Computed values

Q: What does r²SCAN give for RhPd3Au5 in Imm2 (remark: doubtful)?
A: The energy of mixing from RhPd8 and RhAu8 in the I4/mmm structure is -56.63 meV/atom.